Within r²SCAN, an O atom (bonded to 1 In, 1 Ga and 1 Zn at 1.81 to 2.09 Å) in underdense amorphous InGaZnO4 of density 4.75 g/cm³ (defect-free, quenched sample 4) (remark: such values missed their lab check; a learned potential made the glass) is found to have a ¹⁷O quadrupole coupling constant (C_Q) of 3.83 MHz and an electric field gradient asymmetry parameter of 0.72.